Formula  Symmetry  Case  Method  Remark  Result
amorphous phase of SiO2  -  one Ne atom, at one cell's lowest site, centred 3.07 Å from the nearest atom of the undisturbed glass, closest contact Ne to O 3.09 Å  r2SCAN+rVV10  not checked against measurements; a learned potential made the glass  solution energy (relative to the free gas, negative if bound) -0.16 eV; solution-energy zero-point correction ΔE_ZPE 0.01 eV
Cu  Fm-3m  Cl trapped at a vacancy, Cl next to 12 Cu, including the vacancy's formation, Cl taken from Cl2 gas  r2SCAN  not checked against measurements  dissolution energy neglecting zero-point vibrations 1.65 eV; ZPE-corrected solution energy 1.65 eV
Ti2N  P4_2/mnm  nitrogen-site ruthenium (Ru_N), rich limits set by the pure elements or spontaneous vacancies, ignoring other compounds  PBEsol on r2SCAN geometries  not checked against measurements  heat of solution of bulk ruthenium at the Ti-rich limit 3.15 eV; heat of solution of bulk ruthenium at the N-rich limit 7.57 eV
TiN  Fm-3m  nitrogen-site copper (Cu_N), rich limits set by the pure elements or spontaneous vacancies, ignoring other compounds  r2SCAN  not checked against measurements  heat of solution of bulk copper at the Ti-rich limit 3.51 eV; heat of solution of bulk copper at the N-rich limit 5.72 eV